Calculated properties

Within HSE06, a Zr atom (bonded to 6 O at 2.04 to 2.16 Å; 2.4 Å from the defect's centre; 2.8 Å into the amorphous ZrO2 from the interface) at an O vacancy (charge +2; 1.9 Å into the amorphous ZrO2 from the interface) in a stack of amorphous Al₂O₃ with an amorphous ZrO₂ overlayer (remark: one small model of the interface; includes a wider rearrangement of the stack; atoms move off their sites; the defect has rebonded away from its first site) is found to have a Zr IAO charge (ground state) of 1.63 e.